Calculated properties

Within r2SCAN+rVV10, the reaction Si(OH)(OtBu)3 → C12H27O4Si* + H* (by O-H scission; Si(OH)(OtBu)3 = tris(tert-butoxy)(hydroxy)silane) at a full inhibitor layer of (dimethylamino)trimethylsilane (bound by SiMe3(NMe2) + H* → SiC3H9* + C2H7N; 2.8 per nm²), less one molecule per cell, on amorphous SiO₂ with 4.1 OH/nm² (1.45 nm² cell) (remark: one patch of a glass that a learned potential made; the slab has a lower form) is found to have a shorter active H-O distance in the transition state of 1.18 Å, a reacting H-O distance at the transition state (longer of two) of 1.21 Å, a shorter active O-Si distance in the transition state of 1.84 Å and a reacting O-Si distance at the transition state (longer of two) of 1.86 Å.

(ethylcyclopentadienyl)(pyrrolyl)ruthenium adsorbed on a full inhibitor layer of bis(dimethylamino)dimethylsilane (bound by SiMe2(NMe2)2 → SiC4H12N* + C2H6N*; 1.1 per nm²) on clean (100)-oriented TiN surface (1.78 nm² cell, gas at 10 Pa) was studied in transition-state theory on rev-vdW-DF2//r2SCAN+rVV10 (remark: not checked against measurements; its electronic state is in doubt; with estimated vibrations), where its log10 of the equilibrium fractional coverage of the molecular (non-dissociated) precursor state at 250 °C, ignoring its reactions equals -9.7.

Within optB88-vdW//r2SCAN+rVV10, the reaction Al(iBu)3 → Al(iBu)2* + iBu* (Al(iBu)3 = triisobutylaluminium) at a full inhibitor layer of aniline (bound by aniline → C6H6N* + ½ H2; 2.6 per nm²), less one molecule per cell, on clean (110) facet of Mo (1.54 nm² cell) (remark: not checked against measurements) is found to have an ETS − E(separated reactants) of -1.30 eV, an activation barrier relative to the adsorbed state of 0.56 eV, a change in transition-state energy due to the inhibitor (inhibited − uninhibited, most favorable site on each) of 1.24 eV and a ΔE_rxn (separated reactants → adsorbed products) of -1.67 eV.

Within r2SCAN+rVV10, MoCl5 adsorbed on a full inhibitor layer of aniline (bound by aniline → C6H6N* + ½ H2; 3.9 per nm²) on clean (100) facet of Cu (1.01 nm² cell) (remark: it binds more strongly between the inhibitors; the adsorbed precursor is ionized, so this holds only at about one per cell) is found to have a closest Cl···H contact, Cl of the molecule to H of an inhibitor of 2.68 Å, a z-position of the precursor Mo relative to the top heavy atom of the undisturbed layer of 1.5 Å and a sum of the Bader net atomic charges over the adsorbed molecule of -0.60 e.